We ran DFT (r2SCAN) on a Zr atom (bonded to 5 O at 2.11 to 2.31 Å and 1 W at 3.58 Å; 2.1 Å into the orthorhombic Hf0.5Zr0.5O2 from the electrode's outer plane that the polarization points away from) in a stack of W(001)/orthorhombic Hf0.5Zr0.5O2/W(001) stack (remark: one small model of the interface) and found that its ground-state Bader charge of Zr is 2.35 e and its number of screening electrons drawn onto the core-hole atom in states within roughly 1 eV of the Fermi energy is 0.87. We ran HSE06 + transition-state theory with a kT/h prefactor on V_O near the orthorhombic Hf0.5Zr0.5O2(100)/amorphous SiO2 interface (0.3 Å into the orthorhombic Hf0.5Zr0.5O2 from interface 2, total charge +1, reaction: H in the O vacancy → the vacancy + H on a nearby anion) (remark: one path at one site in one model; not checked against measurements) and found that its common logarithm of the forward rate coefficient in s⁻¹, with zero-point correction, at 125 °C is -13.4, its common logarithm of the forward rate coefficient in s⁻¹, with zero-point correction, at 400 °C is -2.4, its log10(k_rev/s⁻¹) with zero-point energy correction at 125 °C is 0.3 and its log10(k_rev/s⁻¹) with zero-point energy correction at 400 °C is 5.7. When the C54 TiSi2(001) / 15.4 O atoms per nm² / bcc Mo(110) junction (bottom layer first, surface-cell ratio 4:11, at most 2% strain, each crystal's close-packed direction rotated by 13° relative to that of the one below, lattice parameters ordered a < b < c) is calculated with LAK + Landauer transport (remark: the same calculation in r2SCAN missed its lab check on sharp joins of pure metals; an idealized interface; a lower structure may exist), the specific resistance is 8.70 fΩ m², the mean electron reflection coefficient for incidence from the bottom TiSi2 layer is 81.5 %, the R̄ (incident from top Mo) is 91.0 % and the Landauer G/A is 0.09907 ×10¹⁵ S/m². When the gas-phase protolysis Pt(acac)2 + CH3OH → Pt(CH3O)(acac) + Hacac (Hacac: acetylacetone (enol), acac: acetylacetonate) is calculated with ωB97M-V//ωB97X-D3(BJ) (remark: this method missed its lab check on transition metals' reaction enthalpies), the heat of reaction ΔH at 298 K is 198.5 kJ/mol, the Gibbs free energy change for the reaction at 100 °C and 1 bar is 177.5 kJ/mol, the Gibbs free energy change for the reaction at 200 °C and 1 bar is 171.8 kJ/mol, the Gibbs free energy change for the reaction at 300 °C and 1 bar is 166.1 kJ/mol and the Gibbs free energy change for the reaction at 400 °C and 1 bar is 160.4 kJ/mol.